Calculated properties

| Formula | Space group | Functional | Remark | Energy of mixing from HgPb2Cl4 and HgPb2I4 in the C2/m structure [meV/atom] |
|---|---|---|---|---|
| HgPb2I3Cl | Cm | HISS | doubtful: the cell and its end members may not have kept one structure | 7.595 |